crystal & symmetry & case & functional & remark & result \\
\hline
monoclinic dizirconium carbide & C2/m & - & DFT (PBEsol) & - & density of states N(E) averaged over approximately E_F ± 0.4 eV 0.563 states/eV per atom \\
LaSnBi2 & P4/mmm & neutral He interstitial, 32-atom cell, from the pure elements & r²SCAN+SOC & - & E_f 1.31 eV \\
trigonal Hf4Ti2CN5 & P3m1 & - & SOGGA & - & density of states N(E) averaged over approximately E_F ± 0.4 eV 0.295 states/eV per atom \\
SnSi4C2Ge3 & Imm2 & (100) surface, 3.5 Å film & hybrid DFT (HSE06) & - & E_vac − E_CBM 3.84 eV \\
WMoSeTe3 & - & Bi substituting for Te (site 1 of 3) in a sheet, 1 in 18 & hybrid DFT (HSE06) & doubtful: the k-mesh, or the interpolation on it, may be too coarse & work function φ 5.17 eV \\
rhombohedral MnRuIrGa & R3m & neutral Ir(Ga), 32-atom supercell, referenced to the pure elements & DFT (r2SCAN) & - & E_f 2.76 eV \\
YAuCuIn & - & (110) film, about 10 Å thick, with Cd for the outermost Au & DFT (r2SCAN) & - & work function φ 4.12 eV \\
orthorhombic ordered CdS0.4Te0.6(100) slab & Imm2 & t_film = 4.4 Å & DFT (PBEsol) & - & surface energy per unit area 0.25 J m-2 \\
cubic ZrRuSb(110) slab & F-43m & t_film = 11.1 Å & TM & doubtful: it includes the strain energy of another functional's geometry & surface energy per unit area 1.67 J m-2 \\
AuSn2Bi & R-3m & (11-20) surface, 4.2 Å film & rMS-RPBEl & - & work function φ 4.27 eV \\
tetragonal BaCu2O2 & I41/amd & Re(Cu), 1 in every 12 substituted & DSH & - & calculated max. energy gap near E_F 2.119 eV; calculated occupied-unoccupied gap 2.119 eV \\
hexagonal BaAu2Sn & P63/mmc & Ge(Sn), 1 in every 8 substituted & DFT (PBEsol) & - & ΔE_sub 0.39 eV \\
L21 CeCu2In & - & neutral Vac(In), supercell size: 32 atoms & BEEF-vdW & doubtful & total spin moment m_s of the cell 5.699 μ_B \\
Y3CuZn2 & P4/mmm & - & r²SCAN+D3(BJ) & - & density of states N(E) averaged over approximately E_F ± 0.4 eV 0.721 states/eV per atom \\
tetragonal YAg2Si2 & I4/mmm & Ti(Y), 1 in every 5 substituted & r²SCAN+rVV10 & - & ΔE_sub 2.72 eV \\
monoclinic Ir2PtGe4 & C2/m & - & DFT (PBEsol) & - & atomic volume 17.7 A^3/atom \\
HfNbAg & - & (100) film, about 8 Å thick, with Li for the outermost Ag & hybrid DFT (HSE06) & - & calculated band gap 0.00 eV \\
monoclinic Fe2Pd8Al & C2/m & - & DFT (PBEsol) & - & polycrystalline longitudinal elastic wave velocity v_l 5.092 km s⁻¹; polycrystalline shear wave velocity 2.445 km s⁻¹; Debye characteristic temperature from elastic data 339.1 K \\
TiNiCu2 & - & (001) film, about 10 Å thick ({001} on the underlying tetragonal axes), with Co for the outermost Cu & optB86b-vdW & - & density of states N(E) averaged over approximately E_F ± 0.2 eV 0.675 states/eV per atom \\
orthorhombic K3TaSe2Po2 & Fmm2 & I(Po), 1 in every 8 substituted & DSH & - & calculated occupied-unoccupied gap 1.951 eV; total spin moment m_s of the cell 1 μ_B; largest single-site spin moment (m_max) 0.590 μ_B \\
monoclinic Pd6Au5Ag(001) slab & P2/m & t_film = 13.7 Å & DFT (PBEsol) & - & density of states N(E) averaged over approximately E_F ± 0.2 eV 0.762 states/eV per atom \\
cubic Cs2RbAsF6(110) slab & Fm-3m & t_film = 13.3 Å & hybrid DFT (HSE06) & - & calculated band gap 5.06 eV \\
tetragonal SrPdAgSi2(100) slab & I-4m2 & t_film = 4.3 Å & DFT (LDA) & - & calculated band gap 0.00 eV \\
Mg2Sc2Au2AgZn & P-4m2 & neutral Au vacancy (site 2 of 2), 32-atom cell & DFT (PBEsol) & - & density of states N(E) averaged over approximately E_F ± 0.4 eV 0.558 states/eV per atom \\